Calculated properties

Crystal; System; Theory; Remark; Lowest removal energy found among the sites, with any ligands supplied by the surface [eV]
AlN(10-10), initially unterminated, after 4.3 N/nm² were exchanged for 3 Br each; removal of one surface atom as AlBr3(g), simulation cell with a 0.93 nm² cross-section parallel to the surface; r2SCAN+rVV10; "not checked against measurements; a rebuilt layer, which a real surface needn't reach; an upper bound"; 0.61